First-principles data

According to r2SCAN meta-GGA, Ac$_2$InTe (Fm$\bar{3}$m, No. 225) has a ΔE$_f$ of -0.88 eV per atom.

At the r²SCAN+rVV10 level, NiAs-type NbS shows a ΔE$_f$ of -1.12 eV per atom.

At the r²SCAN+rVV10 level, AgCuZnGeTe$_4$ (I$\bar{4}$, No. 82) shows a ΔE$_f$ of -0.20 eV per atom.

According to r2SCAN meta-GGA, LiSr$_8$ (I4/mmm, No. 139) has a ΔE$_f$ of 0.04 eV per atom.

At the r2SCAN meta-GGA level, Sc$_{11}$Cu$_4$Al$_9$ (Cmmm, No. 65) shows a ΔE$_f$ of -0.46 eV per atom.

According to r2SCAN meta-GGA, RbMg$_3$Al$_8$ (P3m1, No. 156) has a ΔE$_f$ of 0.07 eV per atom.

According to r2SCAN meta-GGA, AgZnGaSe$_3$ (Cm, No. 8) has a ΔE$_f$ of -0.62 eV per atom.

According to r2SCAN meta-GGA, Ba2ScO3F (Immm) has a ΔE$_f$ of -3.46 eV per atom.